Computed values

Within RPBE//r2SCAN+rVV10, the etch step (*CH2)2(*O)SiF + H(g) → (*CH2)(*O)SiHF + *CH2• (H• breaking the Si-C back bond, from the Si side; CH2 in place of two of the site's O neighbours) on hydroxylated α-cristobalite SiO$_2$(101) surface with a single-silanol density of 4.9 OH/nm² (lateral cell area of 1.63 nm²) (remark: r2SCAN+rVV10 missed its lab check on barriers; semilocal DFT tends to lower or remove radicals' barriers) is found to have an activation barrier (from the adsorbed state) of 0.66 eV.